transition-state theory on rev-vdW-DF2//r²SCAN+rVV10 (no better than guessing on published processes) run on clean W(110) vs. a-Si3N4 bearing 4.3 NH2/nm² and 4.3 NH/nm², initial uptake of Mo(CO)6 after the inhibitor (dimethylamino)trimethylsilane (100 Pa; a layer with a one-molecule gap in each cell wherever it stays), precursor supplied at 10 Pa (remark: this method missed its lab check on sticking probabilities; first steps on ideal surfaces, not a film's selectivity; one patch of a glass that a learned potential made; the slab has a lower form; this approach missed its lab check on selectivity; uptake on W(110) may be too high) finished: log10 of the relative uptake rate on W(110) versus Si3N4 at 150 °C = 13.2, log10 of the relative uptake rate on W(110) versus Si3N4 at 250 °C = 11.5, log10 of the relative uptake rate on W(110) versus Si3N4 at 350 °C = 10.3